{"compound": "I4/mmm Ba2ZnN2(001) on I-42d CuAlTe2(001), fit 2", "method": "r2SCAN+rVV10 with HSE06 band edges", "valence band lineup (Ba2ZnN2 measured from CuAlTe2) [eV]": 0.906, "conduction band lineup (Ba2ZnN2 measured from CuAlTe2) [eV]": -0.0207}
{"compound": "TiN (100) (Fm-3m) grown on MgGeP2 (101) (I-42d)", "method": "r2SCAN+rVV10", "remark": "this method failed a lab check: work of separation", "ideal work of separation (W_sep) [J/m2]": 1.03}
{"compound": "AlGaN2 (100) (Pmc21) [wurtzite (11-20)] on top of MoS2 (0001) (R3m)", "method": "r2SCAN+rVV10 with HSE06 band edges", "valence band lineup (AlGaN2 measured from MoS2) [eV]": -0.906, "conduction band lineup (AlGaN2 measured from MoS2) [eV]": 2.07}
{"compound": "MoSeTe/ZrSe2 bilayer", "method": "r2SCAN+rVV10 with HSE06 band edges", "remark": "unreliable, as it has next to no gap; this method failed a lab check: barrier for holes", "valence band lineup (ZrSe2 measured from MoSeTe) [eV]": -0.806}
{"compound": "Ti/CdSe (000-1) Schottky contact", "method": "r2SCAN with HSE06 band edges", "remark": "this method failed a lab check: a barrier's change between two contacts on one III–V crystal; this method failed a lab check: a barrier's change between two nitrides or other such compounds on Si or Ge", "Schottky barrier Φn [eV]": 0.249, "Schottky barrier Φp [eV]": 1.17}
{"compound": "CaCN2 (01-12) (R-3m) on top of Rb2O (100) (Fm-3m)", "method": "r2SCAN+rVV10 with HSE06 band edges", "valence band lineup (CaCN2 measured from Rb2O) [eV]": -3.24, "conduction band lineup (CaCN2 measured from Rb2O) [eV]": -1.14}
{"compound": "Ti3VC4", "space_group": "Cmmm", "method": "DFT (r2SCAN)", "ρ [g/cm³]": 5.14, "ΔE vs. competing phases [meV atom⁻¹]": 14, "cohesive energy [eV/atom]": 7.02, "N(EF) [per eV per atom]": 0.29}
{"compound": "Zn0.6875Cd0.3125Se/Hg0.125Zn0.5625Cd0.1875Mg0.125Se heterostructure, (001) orientation, at the in-plane lattice constant of Zn0.75Cd0.25Se", "method": "HSE06 + spin-orbit coupling", "conduction band lineup (Hg0.125Zn0.5625Cd0.1875Mg0.125Se measured from Zn0.6875Cd0.3125Se) [eV]": -0.152, "valence band lineup (Zn0.6875Cd0.3125Se measured from Hg0.125Zn0.5625Cd0.1875Mg0.125Se) [eV]": -0.0208, "calculated Eg(Zn0.6875Cd0.3125Se) [eV]": 1.91, "calculated Eg(Hg0.125Zn0.5625Cd0.1875Mg0.125Se) [eV]": 1.74}
{"compound": "SiGe (110) (F-43m) on top of MgTe2 (110) (Pa-3)", "method": "r2SCAN+rVV10 with HSE06 band edges", "valence band lineup (SiGe measured from MgTe2) [eV]": 0.975, "conduction band lineup (SiGe measured from MgTe2) [eV]": 0.241}
{"compound": "Li2O (111) (Fm-3m) on top of AlN (11-20) (P63mc)", "method": "r2SCAN+rVV10 with HSE06 band edges", "valence band lineup (Li2O measured from AlN) [eV]": -0.852, "conduction band lineup (Li2O measured from AlN) [eV]": 0.171}
{"compound": "Bi (0001)/MgF2 (101)", "method": "r2SCAN+rVV10 with HSE06 band edges", "Schottky barrier Φn [eV]": 2.80}
{"compound": "calcite-type zinc carbonate", "method": "r2SCAN+rVV10", "ΔEf [eV/atom]": -1.62, "measured": "formation enthalpy = -194.2 kcal/mol (298 K)"}